compound, symmetry, system, method, remark, substitutional energy [eV]
intermetallic NbRhNi₄, "F4̄3m, #216", "substitutional Pd on the Rh site (Pd_Rh), 1 out of 4", r2SCAN, -, -0.14
beta-MoGe₂, -, "substitutional Re on the Ge site (Re_Ge), 1 out of 18", MACE-MPA-0 (machine-learned potential), -, 1.71
Ga7AlN5P3, P3m1, "O substituting for N (site 5 of 5), 1 in 15", r²SCAN+D3(BJ), -, -1.15
intermetallic Nb₇Au, "P4/mmm, #123", "substitutional Ti on the Nb site (Ti_Nb) (site 3 of 3), 1 out of 28", PET-MAD-S 1.6 (machine-learned potential), -, -0.25
Ge6Si5C3, Cm, "N substituting for C (next to 4 Ge), 1 in 6", HSE06, -, 0.05
PtPdTe2Se2, P21/c, "Cl substituting for Se, 1 in 8", r²SCAN+rVV10+SOC, doubtful: it includes the strain energy of another functional's geometry, -0.44
Nb2W2Ge3Si5, Pmm2, "Sb substituting for Ge (site 2 of 3), 1 in 6", rSCAN, doubtful: it includes the strain energy of another functional's geometry, 0.93
La₂Sc₄Ge₃O₂, "I4/mmm, #139", "substitutional C on the O site (C_O), 1 out of 6", MACE-MPA-0 (machine-learned potential), -, 5.58
wurtz-stannite Cu₂CdSiSe₄, -, "substitutional Sn on the Se site (Sn_Se) (site 2 of 3), 1 out of 16", GAM, doubtful: it includes the strain energy of another functional's geometry, 2.23
ScRhGe, Pnma, "Hf substituting for Sc, 1 in 8", PET-OMat-S (machine-learned potential), -, 0.36
strontium tin selenide (Sr₂SnSe₄), "Ama2, #40", "substitutional Bi on the Se site (Bi_Se) (4-fold site), 1 out of 16", WC, doubtful: it includes the strain energy of another functional's geometry, 2.64
In3Ga3PAs5, Cm, "Zn substituting for Ga (site 2 of 3), 1 in 9", SevenNet-0 (machine-learned potential), -, 0.17